Calculations on Na2Mn2TiSe6 [C2/m] with r2SCAN shifted to the HSE06 gap yield a long-wavelength refractive index of 3.67, a high-frequency dielectric constant of 13.5, a real part of the complex refractive index at 589 nm of 2.86, a static electronic birefringence of 1.554, a birefringence value (Δn) at λ = 589 nm of 0.848 and a direct absorption edge (α = 1 μm⁻¹) of 0.78 eV.

Calculations on orthorhombic IrSc<sub>3</sub>Si<sub>3</sub> [Pnma] with DFT-r2SCAN yield a worst-axis resistivity scaling figure of merit ρ<sub>0</sub> × λ of 40.2 ×10⁻¹⁶ Ω m².

With DFT-r2SCAN, we obtain for monoclinic PtNiLa<sub>2</sub> [P2<sub>1</sub>/m] a volume-specific absorption cross-section σ<sub>abs</sub>/V of a small sphere in H₂O (400–700 nm) of 18 μm²/μm³ and a volume-specific absorption cross-section σ<sub>abs</sub>/V of a small sphere in H₂O (700–1350 nm) of 6.4 μm²/μm³.

Calculations on the Mössbauer signal from 119Sn nuclei in orthorhombic Sn<sub>3</sub>B<sub>3</sub>O<sub>7</sub>F [Pna2<sub>1</sub>] with DFT-r2SCAN yield a mean isomer shift δ with respect to CaSnO<sub>3</sub> or SnO<sub>2</sub> of 3.12 mm/s.

With DFT-HSE06, we obtain for orthorhombic RuBa<sub>2</sub>N<sub>3</sub> [Cmce] a largest absolute integrated magnetization in any Ru atomic sphere of 0.42 μB and a largest absolute integrated magnetization in any N atomic sphere of 0.18 μB.

With DFT-r2SCAN, we obtain for Y3Al4 [Cmcm] an Im ε<sub>inter</sub> at ħω = 3 eV of 13 and an Im ε<sub>inter</sub> at ħω = 5 eV of 8.1.

Calculations on Y3Fe7B2 [R-3m] with DFT-r2SCAN (remark: metallic, and in good metals electrons carry most of the heat) yield a B/G of 1.56, a longitudinal wave velocity of 5.75 km s⁻¹, a transverse sound velocity of 3.38 km s⁻¹, an average elastic wave velocity v<sub>m</sub> of 3.75 km s⁻¹, a T<sub>Debye</sub> of 461 K and a κ<sub>L</sub>,min of 1.2 W/m·K.

Calculations on cubic Ga<sub>7</sub>Sr<sub>8</sub> [P2<sub>1</sub>3] with DFT-r2SCAN yield a shear modulus μ of 21.4 GPa, an elastic modulus of 52.3 GPa, a Poisson's ratio ν of 0.22, a density of 4.10 g/cm3, a bulk modulus of elasticity of 31.2 GPa and an A^U of 0.00.

With DFT-r2SCAN, we obtain for monoclinic K<sub>2</sub>GeCl<sub>4</sub>F<sub>2</sub> [C2/m] a band gap E<sub>g</sub> neglecting spin-orbit coupling (r2SCAN) of 3.63 eV.

Calculations on monoclinic MnLi<sub>4</sub>SiO<sub>6</sub> [C2] with DFT-HSE06 yield a largest absolute integrated magnetization in any Mn atomic sphere of 2.63 μB.

Calculations on AcBeGaO4 [I-4] with DFT-r2SCAN yield a calculated bandgap energy of 4.32 eV.

Calculations on monoclinic germanium antimonide [C2/m] with r2SCAN+rVV10 yield a shear modulus μ of 22.6 GPa, an elastic modulus of 54.8 GPa, a Poisson's ratio ν of 0.21, a density of 5.73 g/cm3, a bulk modulus of elasticity of 23.2 GPa and an A^U of 3.8.

With DFT-r2SCAN, we obtain for tetragonal In<sub>2</sub>AgTi [P4/mmm] an EFG tensor eigenvalue V<sub>zz</sub> for In of -0.87 ×10²¹ V/m², an indium electric field gradient (EFG) asymmetry parameter of 0.12, an absolute value of eQV_zz/h at the indium nucleus of 16.3 MHz and a max. NQR freq. (In) of 2.72 MHz.

Calculations on monoclinic C<sub>6</sub>H<sub>4</sub>CuN<sub>2</sub>O<sub>10</sub> [C2/c] with r2SCAN+rVV10 yield a DOS effective mass m<sub>d</sub>* of the conduction band of 8.3 m₀, a N<sub>c</sub> at 300 K of 6e+20 cm⁻³, an energy distance to the next-lowest conduction band with the same spin orientation of 0.00 eV, an energy distance to the bottom of the conduction band of opposite spin of 0.21 eV, an effective mass (holes) of 5.3 m₀ and a valence band DOS mass of 7.4 m₀.

Calculations on orthorhombic In<sub>3</sub>Hf<sub>2</sub>Mg [Cmmm] with DFT-r2SCAN yield a reflectance dip wavelength of 610 nm and a reflectivity at the dip of 52 %.

With DFT-HSE06, we obtain for cubic CrBa<sub>2</sub>H<sub>6</sub> [Fm-3m] a calculated bandgap energy of 0.00 eV.

With r2SCAN+rVV10, we obtain for monoclinic C<sub>6</sub>O<sub>3</sub>N<sub>6</sub> [P2<sub>1</sub>] a minimum carbon–nitrogen bond distance d<sub>min</sub> of 1.15 Å, a minimum oxygen–nitrogen bond distance d<sub>min</sub> of 1.19 Å and a minimum carbon–oxygen bond distance d<sub>min</sub> of 1.34 Å.

Calculations on cubic Sn<sub>13</sub>Rh<sub>4</sub>U<sub>3</sub> [Pm-3n] with DFT-r2SCAN yield a Fermi-level DOS including spin-orbit effects of 0.47 per eV per atom.

Calculations on the Mössbauer signal from 193Ir nuclei in monoclinic IrMg [C2/m] with DFT-r2SCAN yield an iridium isomer shift referenced to metallic iridium of 0.49 mm/s.

With DFT-r2SCAN, we obtain for tetragonal GaIn<sub>10</sub>Mg<sub>4</sub> [I4/m] an average Bader volume per Mg atom of 9.0 Å^3, an average Bader volume per In atom of 33.7 Å^3 and an average Bader volume per Ga atom of 20.6 Å^3.

Calculations on tetragonal Al<sub>3</sub>In<sub>4</sub>MgBa<sub>2</sub> [P-4m2] with DFT-r2SCAN yield a stiffness matrix element C<sub>11</sub> of 76.1 GPa, a stiffness matrix element C<sub>12</sub> of 28.2 GPa, a stiffness matrix element C<sub>13</sub> of 27.8 GPa, a stiffness matrix element C<sub>33</sub> of 87.7 GPa, a stiffness matrix element C<sub>44</sub> of 36.8 GPa and a stiffness matrix element C<sub>66</sub> of 30.6 GPa.

With DFT-r2SCAN, we obtain for tetragonal PtCrTi<sub>2</sub>N [P4/mmm] a 3d-projected electron count per Ti site in the occupied bands of 2.7, an occupied Ti 3d band center relative to the Fermi level of -2.72 eV, a 3d-projected electron count per Cr site in the occupied bands of 4.8, an occupied Cr 3d band center relative to the Fermi level of -2.73 eV, a 5d-projected electron count per Pt site in the occupied bands of 8.9 and an occupied Pt 5d band center relative to the Fermi level of -3.94 eV.

Calculations on orthorhombic HgGdKTe<sub>3</sub> [Cmcm] with r2SCAN+rVV10 yield a DOS effective mass m<sub>d</sub>* of the conduction band of 0.28 m₀, a N<sub>c</sub> at 300 K of 3.7e+18 cm⁻³, an energy distance to the next-lowest conduction band with the same spin orientation of 0.30 eV, an effective mass (holes) of 0.48 m₀, a valence band DOS mass of 0.73 m₀ and an effective density of states in the valence band at 300 K of 1.6e+19 cm⁻³.

Calculations on orthorhombic NiRh<sub>2</sub>Sb [Pmmn] with DFT-r2SCAN yield a volume magnetization μ<sub>0M</sub> of 0.18 T and a spin polarization ratio at the Fermi level of -38 %.

Calculations on orthorhombic Co<sub>4</sub>HfSc<sub>3</sub> [Pmmm] with DFT-r2SCAN yield a μ_Hf of -0.28 μB.

With r2SCAN+U shifted to the HSE06 gap, we obtain for tetragonal RuSnCrO<sub>6</sub> [P4<sub>2</sub>nm] a calculated optical absorption onset relative to E<sub>g</sub> of 0.16 eV, a direct absorption edge (α = 10 μm⁻¹) of 1.93 eV, a linear absorption coefficient (direct transitions, 589 nm) of 13 per μm and a theoretical maximum power conversion efficiency of a 0.5 μm thick solar cell from direct absorption of 27.4 %.

Calculations on orthorhombic AgKSiAs<sub>2</sub> [Cmme] with r2SCAN+rVV10 yield a splitting of the top two valence bands of 0.69 eV.

With DFT-r2SCAN, we obtain for monoclinic PtNi<sub>2</sub> [Cm] a minimum nickel–platinum bond distance d<sub>min</sub> of 2.53 Å.

With DFT-r2SCAN, we obtain for hexagonal Ga<sub>2</sub>Au<sub>3</sub>Pd<sub>3</sub> [P-62m] a stiffness matrix element C<sub>11</sub> of 204 GPa, a stiffness matrix element C<sub>12</sub> of 144 GPa, a stiffness matrix element C<sub>13</sub> of 143 GPa, a stiffness matrix element C<sub>33</sub> of 155 GPa and a stiffness matrix element C<sub>44</sub> of 46.0 GPa.

Calculations on tetragonal PdHgFr<sub>2</sub>Cl<sub>6</sub> [I4/mmm] with r2SCAN+rVV10 yield an effective mass of holes in the a–b plane of 2.1 m₀ and a m<sub>h</sub>* along c of 0.59 m₀.

With r2SCAN+rVV10, we obtain for trigonal Sn<sub>2</sub>TeS<sub>6</sub> [P-31m] a m<sub>e</sub>* in the ab plane of 0.58 m₀ and a m<sub>e</sub>* along c of 0.93 m₀.

Measurements on Ta2O5 (phase not stated) find a band gap of 4.0 eV. With GW (G0W0 from r2SCAN), we obtain for monoclinic tantala [C2/m] a calculated bandgap energy of 4.21 eV.